DFT results

compound & symmetry & system & theory & remark & result \\
\hline
Be interstitial in a-Ta50C25N25 & - & relaxed from the largest voids, mean over sites & r2SCAN meta-GGA & this method missed its lab check; a learned potential made the glass; the glass settled further at some sites; an estimate, as the glass settled further at some sites; single hops understate the barrier to diffusion & solution energy at the easiest hop's saddle against bulk Be 1.09 eV \\
surface Ni(CO)4 splitting into Ni(CO)3 and CO, all adsorbed, on Al/Ni-terminated NiAl(110) precovered with 5.3 CH3 per nm² & - & 0.94 nm² cell & harmonic transition-state theory on RPBE//rev-vdW-DF2 & any barrier to entering the layer is left out; may be too fast, as any rise to the separated fragments isn't counted & log10 of the unblocked reaction probability per gas-surface encounter at 300 °C (no blocking by the layer) -10.9 \\
HfO2 (amorphous) contacted on both sides by TiN(001) & - & Hf atom (bonded to 5 O at 2.01 to 2.43 Å and 2 N at 2.12 to 2.50 Å; bonded to the added N; 2.6 Å into the amorphous HfO2 from the electrode's outer plane) at interstitial N (2.2 Å into the amorphous HfO2 from the electrode's outer plane) in a stack & PBEsol ΔSCF on r²SCAN geometries & atoms' shifts narrowly missed their lab check; one small model of the interface; the stack has a lower, rebuilt form; includes a wider rearrangement of the stack; without the defect, a final state screened by an electron from the metal, up to 1 eV under the poorly screened one; the frozen core made Hf's shifts 21% too large in test molecules & Hf 4f BE shift vs. the same atom without the defect 0.00 eV; initial-state part of the defect-induced Hf 4f BE shift (same atom, with vs. without the defect) -0.48 eV; core-hole screening contribution to the Hf 4f shift with respect to the same atom in the absence of the defect 0.48 eV \\
C segregated to the coincidence interface between Ru(0001) and TiN(001) & - & one solute atom per 1.01 nm², matched at 16:11 surface cells, rotated by 4.3°, TiN strained by 3.1% and -0.2% & r2SCAN meta-GGA & this method missed its lab check; an idealized interface, with no sites tried inside the TiN & Rice-Wang embrittlement energy per solute atom, signed negative for embrittlers and positive for cohesion enhancers, solute ending up on the TiN fracture surface 1.57 eV; areal change in work of separation caused by the solute (negative if embrittling), solute on the TiN fracture surface 0.25 J/m2 \\
gaseous dicobalt octacarbonyl (Co2(CO)8) & - & C atom (bonded to O and 2 Co; one of 2 alike), isolated molecule & PBEsol ΔSCF on r²SCAN+rVV10 geometries & - & C 1s BE (vs. E_vac, one-point calibration to experiment) 293.39 eV; E_B(C 1s) − E_B(C 1s of C bonded to 4 H in gas-phase CH4) 2.55 eV \\
rutile-type GeO2(110) bearing 5.6 terminal F/nm² and 5.6 bridging F/nm² after fluorination & - & etch step *GeF + HF(g) → *GeF-F + H (on 1 O) (HF splitting its H-F bond), 1.07 nm² cell & r²SCAN+rVV10 & other bonds change too; sensitive to the slab's thickness & Ge-F distance at the transition state (a bond that the reaction forms) 1.99 Å; scissile F–H bond length in the transition structure 1.03 angstrom; TS imaginary frequency (lower bound) 263 cm-1 \\
bare monoclinic ZrO2 (-111) slab & - & band of the Mo-O stretch of O bonded to Mo and Zr (the lower in wavenumber of 2 such; one mode per cell) at the reacting site after the step MoO2Cl2 → MoO2Cl* + Cl*, 1.3 nm² cell & DFT (PBEsol) & the product may have lower forms & mean length of the bonds involved in the stretch 1.764 angstrom \\
rutile-based superlattice of TiO2 and ZrO2 layered parallel to the (100) plane & - & 7 and 1 cation planes in turn, stress-free, space group P2, the ideal rutile cell's axes, single domain at 0 K and fixed strain & DFT (PBEsol) & the same calculation in r2SCAN+rVV10 missed its lab check; the rutile cell can't hold a distortion that may lower it; functionals disagree on whether it's polar; the cell is polar, so this may be a frozen ferroelectric's response; undoped rutile TiO2 comes out much too soft & mean static relative permittivity 159; out-of-plane static dielectric constant 129; static relative permittivity along the a axis 129; b-axis static dielectric constant 154; static permittivity ε_c 193 \\
gaseous Fe(CO)4(PMe3) & - & name: tetracarbonyl(trimethylphosphine)iron & ωB97M-V//ωB97X-D3(BJ) & not checked against measurements & VDE (fragmented anion, loosely held together) 2.82 eV \\
amorphous Si3N4 with 4.3 F and 4.3 NH per nm² & - & etch step (*N)SiF3 + CF4(g) → *N(CF3) + SiF4(g) (CF4 breaking the last Si-N back bond; once the site has reacted with 2 HF), at the Si that starts bonded to F at 1.57, F at 1.58, F at 1.58 and N at 1.67 Å, whose 1.67 Å bond breaks, 1.16 nm² cell & r²SCAN+rVV10 & one patch of a glass that a learned potential made; one site of one small amorphous model; the surface is metastable, as it has a lower form & position of the slab's highest filled level prior to reaction, with the vacuum level set to zero -6.19 eV; slab conduction band minimum (CBM) including surface states, relative to vacuum, before reaction -1.97 eV \\
Al3Sc & Pm-3m & interstitial O next to a vacancy of Sc & r²SCAN + defect scattering theory & not checked against measurements & specific residual resistivity (dilute limit) 26.0 μΩ cm per at.% \\
Ti-doped polar orthorhombic Hf0.25Zr0.75O2 (Pca2₁) with Ti on 6.25% of cation sites & - & stress-free, one quasi-random Zr23Hf7Ti2O64 cell, uniform polarization reversal with the polar and spacer layers swapping roles & HSE06 on r²SCAN+rVV10 geometries & another path to the same state is lower & theoretical energy gap (at the transition state) 5.2 eV \\
gallium zinc oxide (amorphous, 1 Ga per 5 Zn) & - & O atom (neighbours Zn at 1.93 Å (which has 4 O), Zn at 1.98 Å (4 O), Zn at 1.99 Å (3 O), Zn at 2.23 Å (4 O); 3.94 Å from the defect) at an O vacancy (charge +2; the missing O was bonded to 4 Zn; nearest metals Zn at 2.0 Å, Zn at 2.2 Å, Zn at 2.6 Å, Zn at 2.9 Å and Zn at 3.3 Å) & LAK with a full core hole on r²SCAN geometries & such values missed their lab check; a learned potential made the glass & O K-edge absorption onset shift relative to the same atom without the defect 0.22 eV; change in oxygen K-edge X-ray absorption centroid energy from that of the same atom without the defect 0.47 eV \\
(111)-oriented NiGa surface & Pm-3m, #221 & 16.6 Å slab, relaxed in the 1×1 cell, cut between atomic planes 0.83 Å apart, with Ga outermost on one side and Ni on the other, on the side cut with Ni outermost, for the Ga atom 0.29 Å below the outermost atom & r2SCAN meta-GGA & - & out-of-plane displacement Δz from the bulk site (positive outward) 0.24 angstrom; lateral displacement relative to the bulk-terminated position 0.00 angstrom; partial charge from Bader analysis 0.26 e; nearest Ga–Ni separation 2.367 angstrom \\
ZrSi & Cmcm, #63 & one extra Zr atom, having taken the site of one Si, which it pushed off & r²SCAN + dilute-defect thermodynamics & not checked against measurements; may not be converged with the cell's size & effective defect formation energy in the stoichiometric compound at low temperature 8.22 eV \\
amorphous In-Zn oxide (In:Zn = 1:5) & - & O atom (bonded to 4 Zn; 2.82 Å from the defect) at an O vacancy (charge 0; the missing O was bonded to 4 Zn; nearest metals Zn at 1.7 Å, Zn at 1.8 Å, Zn at 1.9 Å, Zn at 2.1 Å and Zn at 3.2 Å) & HSE06 on r²SCAN geometries & such values missed their lab check; a learned potential made the glass; it may ionize in a larger cell; the sign means little, as η is near 1 & ¹⁷O NMR quadrupolar coupling parameter C_Q 2.24 MHz \\
(110)-oriented copper with 11.2 × 10¹⁴ chlorine atoms/cm² added to its bare surface & - & recoil ejection of Cu from the surface, kick along the outward normal to the Cu atom, which has 3 Cu-Cu and 3 Cu-Cl bonds to the surface and lies 0.84 Å below the highest atom, 0.72 nm² cell at 0 K & r²SCAN+rVV10 on r²SCAN geometries & the same calculation in r2SCAN missed its lab check on differences between elements' cohesive energies & frozen-geometry removal energy E_rem of neutral Cu 5.36 eV \\
diamond cubic Si & - & substitutional platinum dopant neighboring a lithium interstitial defect, charge 0, spin 1/2, about C1 symmetry, nucleus: Si with 1 Pt at 2.35 Å, 3 Si at 2.35 to 2.39 Å and 1 Li at 2.66 Å, 2.35 Å from the atom with the most spin & r²SCAN on HSE06 geometries & the ground state is unsure; the isotropic part lacks core polarization & ²⁹Si isotropic hyperfine coupling constant -69.1 MHz; axial component b of the ²⁹Si hyperfine tensor (A∥ = a + 2b) -14.7 MHz \\
wurtzite AlN & P6_3mc, #186 & boron substituting for aluminum neighboring zirconium substituting for aluminum, charge -1, spin 1, about Cs symmetry, nucleus: Zr with 5 N at 2.13 to 2.60 Å, part of the defect and with the most spin & DD-PBE0 on HSE06 geometries & not checked against measurements; sensitive to the k-mesh & C_Q(⁹¹Zr) 23.7 MHz \\
2H-MoTe2 (P63/mmc) with Ta on 2% of the Mo sites (2.6×10²⁰ cm⁻³) & - & bulk layered crystal, periodic array of neutral dopants, at the undoped r2SCAN+rVV10 lattice, no spin-orbit coupling & LAK on r²SCAN+rVV10 geometries & the same calculation in HSE06 missed its lab check & rigid-band m*_opt of the dopant-free host at matched hole concentration 1.13 m₀; ħω_p (unscreened, undoped host in the RBA, equal hole density) 0.562 eV \\
CH3CH(CH3)NCHCH3 adsorbed on Ni/Si-terminated NiSi(010) (axes b < a < c) & - & - & r²SCAN+rVV10//rev-vdW-DF2 & the same calculation in rev-vdW-DF2 missed its lab check on binding energies & adsorption free energy in the harmonic approximation at 200 °C and 10 Pa -1.08 eV; adsorption free energy in the harmonic approximation at 300 °C and 10 Pa -0.78 eV; adsorption free energy in the harmonic approximation at 400 °C and 10 Pa -0.48 eV \\
tetragonal SrTiO3 & - & technetium substituting for titanium, net spin 0 μB at charge +3 and 1 μB at charge +2 & HSE06 hybrid DFT & the carrier changes its orbital on the way; depends on the cell's size; may include a distortion of the host itself; from an extrapolated curve; such barriers missed their lab check, and real ones can be far lower & classical barrier for electron capture at charge state +3 (configuration-coordinate diagram) 0.50 eV \\
a-In–Ga–Zn–O with cation ratio In:Ga:Zn = 4:1:1 & - & O atom (bonded to 4 In; 2.62 Å from the defect) at an O vacancy holding one H (charge +1; as H on metal; the missing O was bonded to 4 In; nearest metals In at 2.1 Å, In at 2.3 Å, In at 2.5 Å, In at 2.6 Å and Ga at 3.3 Å) & r2SCAN meta-GGA & not checked against measurements; a learned potential made the glass; without the cell's charged background, about 0.2 eV higher per unit of positive charge; with the core hole its sign may differ & initial-state O 1s core-level binding energy shift relative to the O average in the defect-free film 0.32 eV; O 1s binding energy shift in the initial-state approximation, relative to the same atom without the defect 0.38 eV \\
indium gallium oxide (amorphous, 3 In per 1 Ga) & - & O atom (bonded to 3 In; 3.75 Å from the defect) at interstitial H (charge -1; as a hydroxyl; nearest metals In at 2.3 Å, In at 2.4 Å, In at 2.7 Å, In at 2.9 Å and In at 2.9 Å) & LAK on r²SCAN geometries & such values missed their lab check; a learned potential made the glass; metals trap two of the electrons, and in HSE06 such forms are almost never as stable as charge +1 & ¹⁷O NMR quadrupolar coupling parameter C_Q 4.78 MHz \\
the aqueous equilibrium [Ru(C3H4N2)2(H2O)4]³⁺ + C3H4N2 ⇌ [Ru(C3H4N2)3(H2O)3]³⁺ + H2O & - & ligand, in any protonation state: imidazole & ωB97M-V/SMD//B3LYP-D4 with no outer waters & this method missed its lab check; the method's mean absolute error on like measurements is 9.3 log units & log K for binding at 25 °C 10.0; standard Gibbs free energy of reaction at 25 °C -57.1 kJ mol⁻¹ \\
a-In–Ga–Zn–O with cation ratio In:Ga:Zn = 5:1:3 & - & O atom (bonded to 2 In and 1 Ga; 2.45 Å from the defect) at an O vacancy holding two H (charge 0; as two H on metals; the missing O was bonded to 2 In, 1 Ga and 1 Zn; nearest metals Zn at 2.1 Å, Ga at 2.1 Å, In at 2.2 Å, In at 2.3 Å and In at 3.4 Å) & LAK on r²SCAN geometries & such values missed their lab check; a learned potential made the glass & ¹⁷O NMR quadrupolar coupling parameter C_Q 4.19 MHz \\
P-4m2 InAlP2 with 6.8×10²⁰ Cd atoms/cm³ occupying 6.25% of the Al positions & - & ordered alloy, periodic array of neutral dopants, at the undoped r2SCAN lattice, no spin-orbit coupling & LAK on r²SCAN geometries & not checked against measurements; the mass is rough, as the band is strongly mixed & v_doped/v_undoped (band velocity at the Fermi surface, supercell folding corrected) 0.91 \\
TiCl4* + Si* → SiCl* + TiCl3* on Ti5Si3(0001) (mixed Si/Ti termination) & - & - & optB88-vdW//rev-vdW-DF2 & this method puts whole depositions too far uphill; the program warned about an electronic state & ΔE_r (each adsorbed species calculated separately) -0.72 eV \\
otherwise H-passivated Ge(001)-2×1 surface & - & reaction F* + H* → HF(g) (recombinative desorption) at facing atoms of two dimer rows (Ge-F and Sn-H), 2.56 nm² cell & r²SCAN+rVV10 & not checked against measurements; a state with two lone dangling bonds may have a lower, spin-polarized form & reaction energy including product desorption 1.74 eV; reaction energy to the adsorbed products, before desorption 1.44 eV; E_des (product) 0.31 eV \\
OSG network (SiCOH) of composition Si30C10O55H30 with a third as many CH3 groups as silicon atoms & - & reaction Si-CH3 + H2S → Si-SH + CH4 of one molecule with one Si-CH3 bond, at one 1.84 Å bond picked as typical, with the attacked Si bonded to 3 O and 1 C, and the leaving C to 3 H and 1 Si at angles of 107°, 113° and 114° to the bond & rev-vdW-DF2 on r²SCAN+rVV10 geometries & not checked against measurements; the glass is a bond-switching model & ΔE(free molecule + empty glass → pre-reaction complex) -0.44 eV \\
α-cristobalite SiO2(101) with 4.9 single silanols per nm² & - & C atom (in C7H9Ru; bonded to H, 2 C and Ru; one of 4 alike) of the adsorbed product of the step O-H* + Ru(EtCp)(dmpd) → O-Ru(EtCp)* + Hdmpd (dmpd = 2,4-dimethylpentadienyl), coverage 0.61 per nm² & HSE06 ΔSCF on r²SCAN+rVV10 geometries & not checked against measurements; the product may have lower forms & core-level C 1s binding-energy shift (relative to C bonded to H, 2 C and Ru in gaseous Ru(EtCp)(dmpd), C-C 1.43 Å, C-Ru 2.22 Å) 0.58 eV \\
(100)-oriented TiN with 11.2 × 10¹⁴ hydrogen atoms/cm² added to its bare surface & - & recoil ejection of NH3 from the surface, kick along the outward normal to the group NH3 as a whole, which has 1 N-Ti bond to the surface and whose N lies 0.49 Å below the highest atom, 0.71 nm² cell at 0 K & r²SCAN molecular dynamics & not checked against measurements; may be off, as the trajectory didn't conserve energy well; the threshold for a recoil of one of its atoms alone could be quite different & threshold energy for recoil ejection 1.12 eV; ratio of the threshold recoil energy T_th to the fixed-atom removal energy E_rem 0.96 \\